{"formula": "Hf3Os3GeAs2(10-11) surface", "sg": "P-62m", "xc": "r²SCAN", "surface energy per unit area [J/m²]": 1.83}
{"formula": "Fe2Co5Sn(031) surface", "sg": "Pbam", "xc": "r²SCAN", "surface energy per unit area [J/m²]": 1.82}
{"formula": "ZrTi2N(100) surface", "sg": "Cmmm", "xc": "r²SCAN", "surface energy per unit area [J/m²]": 1.97}
{"formula": "Ti5Ge4(100) surface", "sg": "P2_1/c", "xc": "r²SCAN", "surface energy per unit area [J/m²]": 1.61}
{"formula": "Zr5GeSb3(11-20) surface", "sg": "P6_3/mcm", "xc": "r²SCAN", "surface energy per unit area [J/m²]": 1.40}
{"formula": "Pr2MgIr2(112) surface", "sg": "Immm", "xc": "r²SCAN", "surface energy per unit area [J/m²]": 1.07}
{"formula": "Ni6AlGe(110) surface", "sg": "Fm-3m", "xc": "r²SCAN", "surface energy per unit area [J/m²]": 2.28}
{"formula": "CdZn3S4(310) surface", "sg": "P-43m", "xc": "r²SCAN", "surface energy per unit area [J/m²]": 0.72}
{"formula": "Co8N(100) surface", "sg": "Fm-3m", "xc": "r²SCAN", "surface energy per unit area [J/m²]": 2.08}
{"formula": "hexagonal Ta2N(21-31) surface", "sg": "P-31m", "xc": "r2SCAN+rVV10", "surface energy per unit area [J/m²]": 3.17}
{"formula": "Y6InSi2(211) surface", "sg": "Immm", "xc": "r²SCAN", "surface energy per unit area [J/m²]": 1.20}
{"formula": "ZnBeGe2N4(100) surface", "sg": "I-4", "xc": "r²SCAN", "surface energy per unit area [J/m²]": 2.51}
{"formula": "Ba2Zn3F10(100) surface", "sg": "C2/m", "case": "terminated at a different atomic plane", "xc": "r²SCAN", "surface energy per unit area [J/m²]": 0.70}
{"formula": "chalcopyrite AgGaS2", "sg": "I-42d", "case": "(102) surface", "xc": "r²SCAN", "surface energy per unit area [J/m²]": 0.50}
{"formula": "PaAu2(0001) surface", "sg": "P6/mmm", "xc": "r2SCAN+rVV10", "surface energy per unit area [J/m²]": 1.86}
{"formula": "CaPtSb(110) surface", "sg": "F-43m", "xc": "r2SCAN+rVV10", "surface energy per unit area [J/m²]": 0.84}